Simulation summary

crystal, space group, case, method, remark, result
one additional Co atom in a densified amorphous SiO2 network, -, "q = +1, cell-to-cell mean", r2SCAN, the glass is a bond-switching model, "QTAIM charge of Co at the start of migration 0.83 e; net magnetic moment (spin) before the hop 2 μB; shortest interatomic distance to Co in the initial state of migration 2.17 Å; E_strain(IS) of the amorphous host, migration 0.51 eV"
the gas-phase oxidative addition PtCl2(CO)2 + GeH4 → PtH(GeH3)Cl2(CO)2, -, -, transition-state theory with Eckart tunneling on ωB97M-V//ωB97X-D3(BJ), this method missed its lab check on rates; may be far slower at low pressure, log10 of the reaction efficiency k/k_coll at 100 °C in the high-pressure limit -14.0; log10 of the reaction efficiency k/k_coll at 200 °C in the high-pressure limit -11.8; log10 of the reaction efficiency k/k_coll at 300 °C in the high-pressure limit -10.3; log10 of the reaction efficiency k/k_coll at 400 °C in the high-pressure limit -9.3
the gas-phase abstraction Sb(N(CH3)2)3 + NH2 → Sb(CH3NCH2)(N(CH3)2)2 + NH3, -, -, transition-state theory with Eckart tunneling on ωB97M-V//ωB97X-D3(BJ), -, base-10 logarithm of the limiting high-pressure rate constant k_∞ in cm³ molecule⁻¹ s⁻¹ at 100 °C -15.0; base-10 logarithm of the limiting high-pressure rate constant k_∞ in cm³ molecule⁻¹ s⁻¹ at 200 °C -14.6; base-10 logarithm of the limiting high-pressure rate constant k_∞ in cm³ molecule⁻¹ s⁻¹ at 300 °C -14.3; base-10 logarithm of the limiting high-pressure rate constant k_∞ in cm³ molecule⁻¹ s⁻¹ at 400 °C -14.1
zinc-blende boron nitride, -, "C-for-N substitution next to a C-for-N substitution, ground-state structure at each charge state q", HSE06, not checked against measurements, "shift of the defect formation energy on -1.5% hydrostatic volume change, q = -1, Fermi level pinned at the valence band maximum 148 meV; shift of the defect formation energy on +1.5% hydrostatic volume change, q = -1, Fermi level pinned at the valence band maximum -147 meV; strain-induced change in formation energy of the defect in charge state -1 with the Fermi level at the valence band maximum, most favourable orientation, (001) biaxial strain of -2% 37 meV; strain-induced change in formation energy of the defect in charge state -1 with the Fermi level at the valence band maximum, most favourable orientation, (001) biaxial strain of +2% -569 meV; formation enthalpy change of the defect in charge state -1 with uniaxial loading along [110] to -1% strain, preferred orientation, Fermi energy at the valence-band edge -70 meV; formation enthalpy change of the defect in charge state -1 with uniaxial loading along [110] to +1% strain, preferred orientation, Fermi energy at the valence-band edge -144 meV"
wurtzite GaN, P63mc, "Al on Ga's site next to a vacancy of N, net spin 0 μB at charge +3 and 1 μB at charge +2", HISS, one charge is never the lowest (negative U); the pair isn't bound at some charges; this method missed its lab check, (3+/2+) level relative to the valence band maximum 1.07 eV; (3+/2+) level's depth below the conduction band minimum 2.99 eV
yttrium at the coincidence interface joining Cu(111) to bcc Ta(110), -, "one impurity atom per 0.78 nm², near-coincidence match of 14:10 surface cells, in-plane rotation 10.2°, misfit accommodated by straining the tantalum 3.1% and -2.7%", r2SCAN, "this method missed its lab check; an idealized interface, with no sites tried inside the Ta; the conductor would break within itself first", "free-surface minus interface segregation energy per solute atom (Rice-Wang, negative = embrittling), with the solute on the Ta fracture surface -0.72 eV; work of separation with solute minus that without, per area (solute on the Ta side of the fracture) -0.15 J/m^2"
reaction Ru(PhEt)(chd)* + O* → Ru(cyclo[CH2CHCHCHCHCH])(PhEt)* + OH* on Ru(10-15) precovered with 5.9 O per nm², -, "1.69 nm² cell, PhEt: ethylbenzene, chd: 1,3-cyclohexadiene", r2SCAN+rVV10//rev-vdW-DF2, "the same calculation in rev-vdW-DF2 missed its lab check on clean surfaces' barriers; a bond is so stretched that an adsorbate may be little more than its pieces; the layer rearranges into a higher form than its reference, and a lower one may exist; the barrier may be far too high, as the path may not begin at the reactant's lowest pose; the search may have missed a lower arrangement of the layer; a lower path, on which other bonds change too, may exist; only an estimate, as no saddle converged", activation energy relative to the separately adsorbed reactants 1.50 eV
"O vacancy whose neighbors include 2 N in place of 2 O, near the interface of a-Al2O3 on a-InGa3Zn2O8", -, "z = 0.3 Å into amorphous InGa3Zn2O8, with z = 0 at interface 1", r2SCAN, one site in one model; involves a charge at which two N have bonded as N2 or its anion; the defect moves or rebonds away from this site; includes a wider rearrangement of the stack; an unsure charge correction; the same calculation in HSE06 missed its lab check, +6/+3 CTL referenced to the VBM of amorphous InGa3Zn2O8 1.11 eV
tungsten carbide (WC), No. 187, "isolated 0.71 nm thick (0001) slab, 5 atomic layers, W-terminated on both sides, ordered F adlayer of 6.8 atoms/nm² on the top surface", r2SCAN, this method missed its lab check on elements' work functions, "electron work function W, mean of the top and bottom sides 4.52 eV"
ZnTe, F-43m, "Sb on Zn's site, charge +1, no free-carrier scattering, 1e20 defects/cm³", HSE06 (partly with r2SCAN force constants) + T-matrix and Boltzmann transport, "the same calculation in r2SCAN missed its lab check on dopants that give free carriers; the defect's scattering is probably a little low; from a small supercell, whose images affect the defect strongly", suppression of the phonon thermal conductivity at room temperature 61 %; 300 K thermal resistivity rise due to defects 87 m K/kW
adsorbate-free Ta(110) surface, -, "ordered monolayer of the amine C8H19N (R-NH2 → RNH2*, R = octyl), 2-molecule cell, 5.21 molecules/nm²", r2SCAN+rVV10 on rev-vdW-DF2 geometries, this kind of calculation missed its lab check; such changes were mostly too negative, work function shift ΔΦ on coating -3.25 eV
SiF3-Ge(GeH3)3 (SiGe cluster model) + H2O at TS1 of aqueous Si-Ge bond cleavage, -, "3 further explicit waters, in pure water, associative path; at this point: Si-O forms and H transfer", ωB97M-V/SMD//B3LYP-D4, -, Wiberg bond order between the central Si and the leaving Ge 0.88; IAO-derived charge of the silicon center 1.72 e; intrinsic atomic orbital (IAO) charge of the departing germanium -0.22 e; Wiberg index for the partially formed Si-O bond 0.25
W-for-Al substitution at the Al3Sc(111)‖w-AlN(000-1) (N-terminated) coincidence interface, -, "areal solute density 1/1.16 nm⁻², commensurate 4:13 surface cells, θ = 13.9°, ε(AlN) = 3.2%, 3.2%", r2SCAN, "not checked against measurements; an idealized interface, with no sites tried inside the AlN", "segregation energy at the most stable site, relative to a substitutional site in bulk Al3Sc (negative = favorable segregation) -1.13 eV"
fluorinated ZnO(10-10) (wurtzite) with F at 11.9 per nm², -, "surface Zn atom (bonded to 2 O and 2 F, and to O of the adsorbate; 1.0 Å below the adsorbate-free surface's top heavy atom) beside intact adsorbed RuO4, coverage = 0.75/nm2", r2SCAN+rVV10, "the surface is metastable, as it has a lower form", distance from Zn to its nearest bonded O neighbour 1.89 Å; d_max(Zn–O) 2.14 Å; distance from Zn to its nearest bonded F neighbour 1.96 Å; d_max(Zn–F) 2.03 Å; Zn–O bond length to the adsorbate 2.13 Å
"slab model of the monoclinic HfO2 (001) surface (P21/c, free-standing, 6 cation layers)", -, "2×1 cell, bare, 1 Be on Hf sites and 1 O vacancy per 53 Å² cell, dopants in the middle layers", PBEsol on r2SCAN+rVV10 geometries, not checked against measurements; the doped film is only metastable, "doping energy per Be atom, wurtzite BeO source and m-HfO2 sink 2.788 eV per Be; vacuum-level step change abs(ΔE_vac(doped) − ΔE_vac(undoped)) 0.89 eV"
In2O3 in the amorphous state, -, "O atom (bonded to 4 In; 3.54 Å from the defect) at an O vacancy with one H 2.8 Å away (charge -1; as H on metal; the missing O was bonded to 4 In; the metals nearest to the vacant site are In at 1.8 Å, In at 2.1 Å, In at 2.1 Å, In at 2.6 Å and In at 3.7 Å)", r2SCAN, "not checked against measurements; a learned potential made the glass; it may ionize in a larger cell; metals trap two of the electrons, and in HSE06 such forms are almost never as stable as charge +1; without the cell's charged background, about 0.2 eV higher per unit of positive charge; with the core hole its sign may differ", "ΔE_B(O 1s, initial state) with respect to the pristine-film O average 0.18 eV; O 1s BE shift (initial state only, same atom, defective minus pristine) 0.06 eV"